Within WC, YAlN2 [C2/m] is found to have a hole eff. mass (directional harmonic avg.) of 0.377 m_0.
C20H8N2S4 [P21] (at 6 GPa) was studied in optPBE-vdW, where its hole eff. mass (directional harmonic avg.) equals 1.363 m_0.